{"formula": "Mg₂Y₃Au₂AgIn(110) surface", "sg": "Amm2", "case": "5.8 Å film", "xc": "HSE06", "remark": "doubtful: it includes the strain energy of another functional's geometry", "surface energy σ [J/m2]": 1.19}
{"formula": "calcium ruthenium trioxide(112̄0) surface", "sg": "R3̄c", "case": "11.0 Å film", "xc": "r2SCAN", "remark": "doubtful", "surface energy σ [J/m2]": 1.35}
{"formula": "CsIF6", "sg": "R-3", "case": "(11-20) surface, 12.2 Å film", "xc": "PBEsol", "surface energy σ [J/m2]": 0.05}
{"formula": "La₃As₂S(112̄0) surface", "sg": "P3̄m1", "case": "12.8 Å film", "xc": "r²SCAN+SOC", "remark": "doubtful: it includes the strain energy of another functional's geometry", "surface energy σ [J/m2]": 1.19}
{"formula": "Mg₂RuIn(0001) surface", "sg": "P6₃/mmc", "case": "16.7 Å film", "xc": "rev-vdW-DF2", "remark": "doubtful: it includes the strain energy of another functional's geometry", "surface energy σ [J/m2]": 1.06}
{"formula": "Ti₄RuPd(110) surface", "sg": "P4/mmm", "case": "8.6 Å film", "xc": "MACE-MPA-0 (machine-learned potential)", "surface energy σ [J/m2]": 1.89}
{"formula": "U₂Ir₂Sn(100) surface", "sg": "P4/mbm", "case": "7.6 Å film", "xc": "PET-OMat-S (machine-learned potential)", "surface energy σ [J/m2]": 1.50}
{"formula": "CoNi₅(010) surface", "sg": "Cmmm", "case": "10.4 Å film", "xc": "optB88-vdW", "remark": "doubtful: it includes the strain energy of another functional's geometry", "surface energy σ [J/m2]": 2.70}
{"formula": "Ru₃Co(101̄0) surface", "sg": "P6₃/mmc", "case": "9.1 Å film", "xc": "CHGNet 0.3.0 (machine-learned potential)", "surface energy σ [J/m2]": 1.74}
{"formula": "NpS₂(001) surface", "sg": "P4/nmm", "case": "7.5 Å film", "xc": "HSE06", "remark": "doubtful: it includes the strain energy of another functional's geometry", "surface energy σ [J/m2]": 0.27}
{"formula": "Zr3Ni4Si2", "sg": "P-62m", "case": "(10-10) surface, 21.8 Å film", "xc": "r2SCAN", "surface energy σ [J/m2]": 2.29}
{"formula": "Co₃Cu₄(112̄0) surface", "sg": "R3m", "case": "6.2 Å film", "xc": "PBEsol", "surface energy σ [J/m2]": 2.32}
{"formula": "Ni₂CuAl₂(112̄0) surface", "sg": "R3m", "case": "5.3 Å film", "xc": "PBEsol", "surface energy σ [J/m2]": 1.78}
{"formula": "YbAl₂Si₂(112̄0) surface", "sg": "P3̄m1", "case": "12.4 Å film", "xc": "MS-PBEl", "remark": "doubtful: it includes the strain energy of another functional's geometry", "surface energy σ [J/m2]": 0.97}
{"formula": "Nb₃WC₄(112̄0) surface", "sg": "R3̄m", "case": "7.8 Å film", "xc": "WC", "remark": "doubtful: it includes the strain energy of another functional's geometry", "surface energy σ [J/m2]": 3.26}
{"formula": "Hf₂Au₂In(100) surface", "sg": "P4₂/mnm", "case": "11.2 Å film", "xc": "r2SCAN", "surface energy σ [J/m2]": 1.84}
{"formula": "CaIn3Bi2", "sg": "C2/c", "case": "(001) surface, 13.2 Å film", "xc": "r2SCAN", "surface energy σ [J/m2]": 0.41}
{"formula": "Sc₃NiGa₃Ge₂(101̄0) surface", "sg": "P6̄2m", "case": "5.7 Å film", "xc": "PBEsol", "surface energy σ [J/m2]": 1.25}
{"formula": "Fe₃S(100) surface", "sg": "I4̄", "case": "8.9 Å film", "xc": "HISS", "remark": "doubtful: it includes the strain energy of another functional's geometry", "surface energy σ [J/m2]": 0.11}
{"formula": "ScV₂(110) surface", "sg": "I4/mmm", "case": "9.0 Å film", "xc": "HSE06", "remark": "doubtful: it includes the strain energy of another functional's geometry", "surface energy σ [J/m2]": 2.13}
{"formula": "ordered In₀.₅GaAl₀.₅S₃(001) surface", "sg": "C2/c", "case": "12.4 Å film", "xc": "SevenNet-l3i5+D3(BJ) (machine-learned potential)", "surface energy σ [J/m2]": 0.64}
{"formula": "SrZnGa₂Sn(100) surface", "sg": "Imm2", "case": "8.9 Å film", "xc": "PBEsol+D3(BJ)", "remark": "doubtful: it includes the strain energy of another functional's geometry", "surface energy σ [J/m2]": 1.04}
{"formula": "TiFeIrGa", "sg": "F-43m", "case": "(110) surface, 10.5 Å film", "xc": "LDA", "remark": "doubtful: it includes the strain energy of another functional's geometry", "surface energy σ [J/m2]": 2.90}
{"formula": "Y₂Ge₃N₄O₃(100) surface", "sg": "P4̄2₁m", "case": "7.8 Å film", "xc": "r²SCAN+D3(BJ)", "surface energy σ [J/m2]": 2.27}
{"formula": "CoNiCu2", "sg": "R-3m", "case": "(11-20) surface, 7.4 Å film", "xc": "optB88-vdW", "remark": "doubtful: it includes the strain energy of another functional's geometry", "surface energy σ [J/m2]": 2.36}
{"formula": "Au₃InAl(010) surface", "sg": "P2₁/m", "case": "8.5 Å film", "xc": "r2SCAN", "surface energy σ [J/m2]": 0.81}
{"formula": "Mg₂PtSn(110) surface", "sg": "P4/mmm", "case": "4.4 Å film", "xc": "HSE06", "remark": "doubtful: it includes the strain energy of another functional's geometry", "surface energy σ [J/m2]": 0.83}
{"formula": "LiGdO₂(001) surface", "sg": "Pnma", "case": "7.9 Å film", "xc": "rigid-ion Morse (force field)", "surface energy σ [J/m2]": 1.73}
{"formula": "RhNi₄Cu₄(001) surface", "sg": "I4/mmm", "case": "5.3 Å film", "xc": "PET-OMat-S (machine-learned potential)", "surface energy σ [J/m2]": 2.05}
{"formula": "BaSrCdAs₂(100) surface", "sg": "Cmc2₁", "case": "4.5 Å film", "xc": "HSE06", "surface energy σ [J/m2]": 0.64}
{"formula": "VPd₁₁(010) surface", "sg": "Cmmm", "case": "17.4 Å film", "xc": "HSEsol", "remark": "doubtful: it includes the strain energy of another functional's geometry", "surface energy σ [J/m2]": 1.73}
{"formula": "TiNbMo₅(100) surface", "sg": "Fmm2", "case": "7.9 Å film", "xc": "r2SCAN", "surface energy σ [J/m2]": 3.11}